DFT results

We ran GAM on AgCs5O2Te (P4/mmm) and found that its ΔEf is -0.81 eV per atom.
When CdSc2O4 (Fd-3m) is calculated with MACE-MPA-0+D3(BJ) (machine-learned potential), the Voigt-Reuss-Hill Poisson ratio ν_VRH is 0.342, the vL (polycrystal) is 6.607 km/s, the speed of sound (shear waves, polycrystal) is 3.239 km/s and the Debye temperature from elastic wave velocities is 460.3 K.